β-Ga₂O₃ in C2/m, Sb_Ga, Ga_oct site, defect charge +2 by DFT-r2SCAN -> separation between the antimony atom and each of its 3 nearest oxygen atoms 1.97 angstrom, Sb–O stretching force constant for the 3 nearest O neighbors 13.5 eV/Å², Sb–O distance (4th nearest O atom) 2.00 angstrom, Sb–O stretching force constant for the 4th nearest O atom 10.8 eV/Å², antimony–oxygen separation for the 5th to 6th closest neighbouring oxygen atoms 2.02 angstrom, Sb–O stretching force constant for the 5th to 6th nearest O atoms 8.9 eV/Å²
ZnInGaO4 in R3m, Sb on Ga's site, ordered model, neutral by DFT-HSE06 (remark: its small supercell probably lowers the symmetry) -> Sb–O distance (4th nearest O atom) 2.12 angstrom, Sb–O stretching force constant for the 4th nearest O atom 5.5 eV/Å², Sb–O distance (5th nearest O atom) 2.13 angstrom, Sb–O stretching force constant for the 5th nearest O atom 4.3 eV/Å²